Calculated properties

Crystal & Symmetry & Case & Theory & Remark & Seebeck coefficient at 600 K (doping 1e+18 per cm³) [μV/K] & Seebeck coefficient at 600 K (doping 1e+19 per cm³) [μV/K] & Seebeck coefficient at 600 K (doping 1e+20 per cm³) [μV/K] & Seebeck coefficient at 600 K (doping 1e+21 per cm³) [μV/K] \\
\hline
BaPt2P3 & P21/c & electrons & r2SCAN + SOC & The undoped crystal's own electrons and holes change the coefficient by 10 μV/K or more up to 10¹⁸ per cm³ at 300 K, up to 10²⁰ at 600 K and up to 10²⁰ at 900 K, and the second set's often at heavier doping and lower temperature too. Those values, of which some even have their sign reversed, hang on the gap, and on giving electrons and holes the same relaxation time. r2SCAN usually makes a gap too narrow. HSE06 gives these bands a gap of 0.46 eV & 23 & -65 & -234 & -89 \\
monoclinic LiYO2 & P21/c & holes & r2SCAN + SOC & - & 809 & 610 & 412 & 213 \\
PdSeO4 & C2/c, monoclinic & conduction electrons & r2SCAN + SOC & The undoped crystal's own electrons and holes change the coefficient by 10 μV/K or more up to 10¹⁸ per cm³ at 900 K, and the second set's often at heavier doping and lower temperature too. Those values hang on the gap, and on giving electrons and holes the same relaxation time. r2SCAN usually makes a gap too narrow. HSE06 gives these bands a gap of 3.26 eV & -818 & -620 & -421 & -225 \\
Ag2Mo2O7 (silver molybdenum oxide) & P-1, triclinic & conduction electrons & r2SCAN + SOC & - & -746 & -547 & -350 & -161 \\
intermetallic PdAl & P213, cubic & valence-band holes & r2SCAN + SOC & The undoped crystal's own electrons and holes change the coefficient by 10 μV/K or more up to 10²¹ per cm³ at 300 K, up to 10²¹ at 600 K and up to 10²¹ at 900 K, and the second set's often at heavier doping and lower temperature too. Those values hang on the overlap, and on giving electrons and holes the same relaxation time. HSE06 gives these bands no gap & 25 & 25 & 25 & 26 \\
BaCN2 & R-3c, rhombohedral & valence-band holes & r2SCAN + SOC & - & 784 & 586 & 387 & 190 \\
Na3H5Se4O16 & P-1, triclinic & valence-band holes & r2SCAN + SOC & The holes are so heavy that they may hop rather than move in bands, which the calculation assumes & 854 & 655 & 457 & 258 \\
ZnBe2Se3 (zinc beryllium selenide) & Cc, monoclinic & valence-band holes & HSE06 + SOC & - & 596 & 399 & 213 & 84 \\